First-principles data

PBE+D3(BJ) run on BaMg2Bi2 (P-3m1, No. 164), (0001) plane strained biaxially by +1.5% finished: strain energy per atom = 3.226 meV/atom, ⟨σ∥⟩ (tension positive) = 1.032 GPa
DFT (PBEsol) run on Co2MnGe (Fm-3m, No. 225) finished: density of electronic states g(E) within roughly 0.2 eV on either side of the Fermi level = 0.321 states/eV per atom, average band velocity magnitude at EF = 5.013 10⁵ m/s, spin polarisation in the vicinity of the Fermi level = 97.59 %, highest spin magnetic moment among all atomic sites = 2.906 μ_B; vs experimental value: ordered moment 3.6 μB (L21, for Mn)
r2SCAN meta-GGA run on AgZrS2 (R3m) finished: density of electronic states g(E) within roughly 0.2 eV on either side of the Fermi level = 0.399 states/eV per atom, average band velocity magnitude at EF = 4.732 10⁵ m/s
DFT-LDA run on ordered Hf1.5Zr0.5N (Amm2, No. 38), 15 GPa finished: V/N = 14.0 Å³/atom
DFT (PBEsol) run on Heusler Co2FeIn (Fm-3m) finished: average band velocity magnitude at EF = 5.556 10⁵ m/s, highest spin magnetic moment among all atomic sites = 2.776 μ_B
DFT (PBE) run on ordered Sn0.25Si0.25Ge0.5 (P3m1, No. 156), +3% [1-100] uniaxial strain finished: V/N = 26.3 Å³/atom
SCAN run on GaN (P63/mmc, No. 194) finished: calculated direct gap Eg,dir = 2.129 eV; vs experimental value: GaN (P63mc): band gap 3.39 eV (bulk)
DFT (PBE) run on Ge5Si (P3m1, No. 156), (11-20) plane strained biaxially by +0.75% finished: lowest zone-center optical phonon frequency (negative if imaginary) = 56.81 cm⁻¹